Computed values

[CCSD(T)//ωB97X-D3(BJ)] the gas-phase dissociative electron attachment e⁻ + SnOBr → SnBr + O⁻ (remark: not checked against measurements): thermochemical threshold energy at 0 K = 1.94 eV
[r2SCAN-D4//ωB97X-D3(BJ)] gas-phase ion-pair formation e⁻ + Al(tBu)Cl2 → AlCl2⁻ + tBu⁺ + e⁻ (remark: not checked against measurements): thermochemical threshold energy at 0 K = 7.34 eV
[B2GP-PLYP-D3(BJ)//ωB97X-D3(BJ)] gas-phase negative ion formation via e⁻ + SiClI → SiCl + I⁻ (remark: not checked against measurements): thermochemical threshold energy at 0 K = 0.01 eV
[B2GP-PLYP-D3(BJ)//ωB97X-D3(BJ)] gas-phase ion-pair formation e⁻ + SnCl2(SMe2) → SnCl2⁻ + Me2S⁺ + e⁻ (remark: not checked against measurements): thermochemical threshold energy at 0 K = 7.88 eV
[B2GP-PLYP-D3(BJ)//ωB97X-D3(BJ)] gas-phase dissociative electron attachment e⁻ + Ti(OMe) → Ti + OCH3⁻ (remark: not checked against measurements; a ground state's spin is unsure): thermochemical threshold energy at 0 K = 2.35 eV
[B2GP-PLYP-D3(BJ)//ωB97X-D3(BJ)] reaction ZrF3(OH)(g) + e⁻ → ZrF3(g) + OH⁻(g) (remark: not checked against measurements): thermochemical threshold energy at 0 K = 3.82 eV
[r2SCAN-D4//ωB97X-D3(BJ)] the gas-phase dissociative ionization e⁻ + AlMe(NMe2)2 → AlMe(NMe2) + NMe2⁺ + 2 e⁻ (remark: not checked against measurements; a ground state's spin is unsure; the ion is taken intact, though it has a lower isomer): thermochemical threshold energy at 0 K = 12.20 eV
[ωB97M-V//ωB97X-D3(BJ)] NCO⁺ + Te(NCO) + 2e⁻ fragmentation channel of gas-phase Te(NCO)2 under electron impact (remark: not checked against measurements): thermochemical threshold energy at 0 K = 14.12 eV